Simulation summary

clean Ru(0001) vs. amorphous TiO2 with 4.1 OH/nm², initial uptake of (2,4-dimethylpentadienyl)(ethylcyclopentadienyl)ruthenium with no inhibitor, precursor at 10 Pa | transition-state theory on optB88-vdW//r2SCAN+rVV10 (no better than guessing on published processes) (remark: r2SCAN+rVV10 missed its lab check on sticking probabilities; first steps on ideal surfaces, not a film's selectivity; one patch of a glass that a learned potential made; this approach missed its lab check on selectivity; uptake on Ru(0001) may be too high; uptake on TiO2 may be too low) | log10 of the uptake rate on Ru(0001) over that on TiO2 (150 °C) 0.0 | log10 of the uptake rate on Ru(0001) over that on TiO2 (350 °C) 1.8